r²SCAN run on GdN2Y (P-6m2), at 5 GPa finished: magnetic moment = 1.75 Bohr magnetons per atom
PW91 run on AgCl2Li (R-3m) finished: me* = 0.56 m0